formula  space group  case  functional  remark  result
gaseous PtBr(CO)  -  name: bromo(carbonyl)platinum  B2GP-PLYP-D3(BJ)//ωB97X-D3(BJ)  not checked against measurements; includes a large, rough spin-orbit shift  vertical electron affinity 3.62 eV; adiabatic electron affinity 3.83 eV
AlMe2Cl adsorbed on bare Cu2O(111)  -  coverage 0.81 per nm², reacted: split into AlCH3Cl (on Cu and O) and CH3O (with O from the surface, unbound), 1 Al-C bond opened  RPBE-D3//r2SCAN+rVV10  not checked against measurements; counts from the monomer, though the vapour can be largely dimers; the surface is metastable, as it has a lower form; other products may be lower  reactive adsorption energy from the gas (negative if exothermic) -3.94 eV
β-N4Si3  -  gold-on-silicon substitution, charge 0, spin 1/2, about C1 symmetry, nucleus: N with 2 Si at 1.68 to 1.70 Å and 1 Au at 1.95 Å, 3.27 Å from the atom with the most spin  DD-PBE0 on HSE06 geometries  the ground state is unsure  isotropic ¹⁴N hyperfine coupling a 5.03 MHz; axial ¹⁴N hyperfine coupling b (A∥ = a + 2b) 5.09 MHz; quadrupole coupling eQVzz/h of ¹⁴N 3.09 MHz; net spin on the atom (in its Voronoi cell) 0.067 electrons
Si2Ta  No. 180  niobium on the tantalum sublattice at the (0001) stacking fault, R = 1/6[2-1-10]  r2SCAN  -  Bader charge of Nb (on the site nearest the fault plane) 0.89 e; distance from Nb to its nearest atom (on the site nearest the fault plane) 2.635 Å; Bader charge of Nb (far from the fault) 0.90 e; distance from Nb to its nearest atom (far from the fault) 2.604 Å; relaxation volume (far from the fault) 0.4 Å³
F_Si defect 2.8 Å beneath the Si/Ti-terminated (131) surface of C54 TiSi2  -  axis convention a < b < c  r2SCAN+rVV10 on rescaled rev-vdW-DF2 geometries  the same calculation in rev-vdW-DF2 missed its lab check on pure metals  substitution energy (F taken from gaseous HF minus ½ H2, Si returned to solid Si) 1.72 eV; segregation energy (from the like site 4.6 Å deep, negative if this site is favored) -0.12 eV
dissociative electron attachment to gas-phase RuO yielding O⁻ and Ru  -  -  PBE0-D3(BJ)//ωB97X-D3(BJ)  not checked against measurements; an atom's spin-orbit lowering may be too small  thermochemical threshold energy at 0 K 3.30 eV
4H-CSi  -  interstitial nickel atom, 4H polytype, charge +2, spin 1, about C3v symmetry, nucleus: Si with 4 C at 1.87 to 1.91 Å, 3.97 Å from the atom with the most spin, mean of 3 alike  HSE06  -  net spin on the atom (in its Voronoi cell) 0.024 electrons; net s spin on the atom (in its PAW sphere) 0.003 electrons; net p spin on the atom (in its PAW sphere) 0.015 electrons; net d spin on the atom (in its PAW sphere) 0.002 electrons
amorphous AlOF  -  reaction AlI2* + F* + SiI4(g) → AlI3* + SiFI3(g) at a top Al atom (originally bonded to 4 F and 2 O), in a rebuilt form of the surface, 1.39 nm² cell  rev-vdW-DF2//r2SCAN+rVV10  not checked against measurements; a state may be metastable; one site of one small amorphous model  reaction energy of the ligand's uptake 1.01 eV
amorphous InGaZnO_x (In/Ga/Zn molar ratio 2/1/3)  -  O atom (bonded to 3 In and 1 Zn; 3.22 Å from the defect) at an O vacancy (charge 0; the missing O was bonded to 1 In and 2 Zn; nearest metals In at 1.2 Å, Zn at 2.3 Å, Zn at 2.4 Å, In at 3.0 Å and Zn at 3.1 Å)  r2SCAN  not checked against measurements; a learned potential made the glass; includes a lasting rearrangement of the glass; with the core hole its sign may differ  initial-state O 1s binding-energy shift (relative to its element's mean in the defect-free film) 0.20 eV; initial-state O 1s binding-energy shift (relative to the same atom without the defect) 0.31 eV
amorphous InGaZnO_x (In/Ga/Zn molar ratio 4/2/3)  -  O atom (bonded to 1 In, 1 Ga and 2 Zn at 1.91 to 2.33 Å), pristine structure from quench run 4  LAK on r2SCAN geometries  such values missed their lab check; a learned potential made the glass; the sign means little, as η is near 1  quadrupole coupling C_Q of ¹⁷O -2.21 MHz
Ru  -  substitutional nickel atom  r2SCAN  the same calculation in PBEsol missed its lab check  relaxation volume -2.4 Å³; slope of the formation energy with tensile biaxial strain in the (001) plane 75 meV/%; slope of the formation energy with tensile strain under uniaxial stress along [100] 28 meV/%
a-InGaZnO4  -  Zn atom (bonded to 5 O; 3.62 Å from the defect) at an O vacancy holding one H (charge +1; as H on metal; the missing O was bonded to 2 In and 1 Zn; nearest metals In at 2.1 Å, In at 2.1 Å, Zn at 2.3 Å, Ga at 2.9 Å and Zn at 3.1 Å)  LAK on r2SCAN geometries  such values missed their lab check; a learned potential made the glass; the structure isn't a minimum in HSE06  quadrupole coupling C_Q of ⁶⁷Zn -15.4 MHz
previously adsorbate-free (110) face of rutile-structure TiO2 loaded with 7.8 HF per square nanometer  -  removal of one surface atom as H2O(g), lateral cell area of 1.15 nm²  rev-vdW-DF2//r2SCAN+rVV10  not checked against measurements; a rebuilt layer, which a real surface needn't reach; an upper bound; sensitive to the slab's thickness  removal energy (at the easiest site found, with any ligands taken from the surface) 0.77 eV
aqueous cleavage of the Ga-N bond of [Ga(OH)3-NH2]⁻ (a cluster model of GaN in an alkali) by H2O2 (keeping its O-O bond)  -  3 additional explicit H₂O, etchant at 1 mol L⁻¹, path starting with binding of the new group at the metal center  LC-ωPBE-D3(BJ)/SMD//B3LYP-D4  this method missed its lab check; the metal has fewer neighbors than in many solids, so may react far more easily than its film; the metal may hold too few waters; ωB97M-V's barriers on metals are below measured ones  Gibbs energy barrier at 25 °C (largest rise from the reactants or any minimum reached first) 29.2 kJ/mol; log10 of the Eyring rate per bond in s⁻¹ (25 °C, 1 mol/L of etchant) 7.7
Al(N(CH3)2)2* + RuCl2(CO)3* → Al(N(CH3)2)2Cl* + RuCl(CO)3* on the Al-terminated RuAl(100) surface  -  -  harmonic transition-state theory on rev-vdW-DF2  this method missed its lab check on barriers; close to its periodic image, so may depend on the cell's size; a lower path, on which other bonds change too, may exist  log10 of the backward rate constant in s⁻¹ (300 °C, per site at unit coverages) 1.1
AlN(0001), with NH2 on three in four of the top Al atoms and NH3 on the rest  -  C atom (in CHO2, which has no bond to the surface; bonded to H and 2 O) of reacted HCOOH (split into CHO2 (with no bond to the surface) and H (on N)), coverage 1.00 per nm²  r2SCAN on r2SCAN+rVV10 geometries  the slab has an unscreened polarization field; other products may be lower  Bader charge of C (ground state) 1.67 e; Bader charge of C (with the core hole, counting its charge) 0.51 e; adsorbate's gain of Bader electrons with the core hole (which overstates the charge transfer) 0.15
reaction ScCp3(g) + 5/2 [AlI3]2(g) + 8 H2(g) → Al3Sc(s) + 2 AlCp(g) + CpH(g) + 15 HI(g)  -  -  optB88-vdW//rev-vdW-DF2  this method missed its lab check, putting depositions too far uphill  electronic reaction energy 20.06 eV; reaction free energy with each gas at 1 bar (200 °C) 14.63 eV; reaction free energy with each gas at 1 bar (300 °C) 13.62 eV; reaction free energy with each gas at 1 bar (400 °C) 12.64 eV
gas-phase reaction Al(CH3CH(CH2)CH3)3 → Al(CH3CH(CH2)CH3)2 + CH3CH(CH2)CH3  -  -  optB88-vdW//PBE0-D3(BJ)  not checked against measurements  reaction enthalpy at 298 K 310.6 kJ/mol
CNH adsorbed on N-terminated ε-TaN(10-11)  -  -  rev-vdW-DF2  -  net Bader charge on the adsorbate -1.43 e; work function change on adsorption (one adsorbate per 1.12 nm²) 0.02 eV; highest harmonic wavenumber of the adsorbate 3311 cm-1
the gas-phase dissociative ionization e⁻ + SbH2Cl → SbHCl + H⁺ + 2 e⁻  -  -  PBE0-D3(BJ)//ωB97X-D3(BJ)  not checked against measurements  thermochemical threshold energy at 0 K 16.24 eV
the reaction H2* + Br* → HBr* + H* on Al-terminated Al3Ta(110)  -  -  optB88-vdW//rev-vdW-DF2  not checked against measurements  reaction energy (each species adsorbed separately) 1.59 eV
H loss from HCN* to give CN* and H* on the Si-terminated (210) facet of TiSi (axis convention b < c < a)  -  -  RPBE//rev-vdW-DF2  not checked against measurements  reaction energy (each species adsorbed separately) 0.35 eV
monoclinic ZrO2  P21/c  Ge migration by the interstitial mechanism, path: the lowest for long-range travel within one plane, charge +4  HSE06  a rival form or path lies close; not checked against measurements  lowest principal value of the saddle's elastic dipole less the ground state's orientation average (positive if it expands the crystal) -15.3 eV; middle principal value of the saddle's elastic dipole less the ground state's orientation average (positive if it expands the crystal) 8.7 eV; highest principal value of the saddle's elastic dipole less the ground state's orientation average (positive if it expands the crystal) 18.6 eV
dried a-SiO2 with strained, exposed Si sites and 1.4 free OH/nm²  -  reaction Hf(NMe2)4 → HfC4H12N2* + C2H6N* + C2H6N* (Hf(NMe2)4 = tetrakis(dimethylamido)hafnium) at a full inhibitor layer of butanethiol (bound by BuSH → C4H9S* + H*; 0.7 per nm²), lateral cell area: 1.45 nm²  HSE06-D3(BJ)//r2SCAN+rVV10  not checked against measurements; one patch of a glass that a learned potential made; the slab has a lower form  reaction energy (from the separated reactants to the adsorbed products) -1.98 eV
fluorine-terminated bixbyite-type In2O3(111) with a F surface density of 3.4 nm⁻²  -  top In atom (originally bonded to 3 O and 3 F) carrying 1 Cl (the surface has 1 F fewer), lateral cell area of 1.78 nm²  r2SCAN+rVV10  -  Bader charge of the In atom 1.97 e; outward displacement of the In atom 0.01 Å; length of the In atom's shortest bond to the surface 2.10 Å; number of the In atom's remaining bonds to the surface 5
gas-phase protolysis Mo(CH2CHCH2)Cp(CO)2 + N2H4 → Mo(CH2CHCH2)(NH2NH)(CO)2 + CpH  -  -  r2SCAN-D4//ωB97X-D3(BJ)  the same calculation in ωB97M-V missed its lab check on transition metals' reaction enthalpies  reaction enthalpy at 298 K 116.2 kJ/mol
α-OSn  No. 129  rhodium-on-tin substitution  r2SCAN+rVV10 with HSE06 band edges  an unsure finite-size correction; less sure for a partly filled d or f shell; a charge may not be stable; this method missed its lab check  transition level above valence band (0/-1) 0.19 eV; transition level below conduction band (0/-1) 0.08 eV
Si3W5  No. 140  silicon monovacancy, Si 4a site  RPBE + defect scattering theory  not checked against measurements; spin-orbit coupling would change it  residual resistivity in the dilute limit (averaged over directions) 15.9 μΩ cm per at.%
germanium-doped wurtzite ZnO (4.17% of the cation sites) with 4.17% compensating cation vacancies  -  fully relaxed Zn44Ge2O48 supercell, one special quasi-random structure  r2SCAN+rVV10  not checked against measurements  longitudinal sound speed along c at open circuit 6.13 km/s
neutral Ga–P bond hydrolysis in Ga(OH)2(H2O)–PH2 (GaP cluster model) in water  -  neat H₂O, hydrolytic route, 2 added explicit H₂O  r2SCAN-D4/SMD//B3LYP-D4  this method missed its lab check; the metal has fewer neighbors than in many solids, so may react far more easily than its film; the metal may hold too few waters; ωB97M-V's barriers on metals are below measured ones  Gibbs energy barrier at 25 °C (largest rise from the reactants or any minimum reached first) 53.6 kJ/mol; log10 of the Eyring rate per bond in s⁻¹ (25 °C, in pure water) 3.4
Ta-site Re in amorphous Ta36Si14N50  -  unweighted average over sites  r2SCAN  a learned potential made the glass  Bader charge of Re 0.86 e; Bader volume of Re 13.9 Å³; magnetic moment of Re 0.0 μB; distance from Re to its nearest atom 2.08 Å
amorphous InGaZnO_x (In/Ga/Zn molar ratio 2/1/2)  -  O atom (bonded to 2 In and 1 Zn at 1.87 to 2.11 Å), pristine structure from quench run 1  r2SCAN with semicore states  such values missed their lab check; a learned potential made the glass  quadrupole coupling C_Q of ¹⁷O 4.65 MHz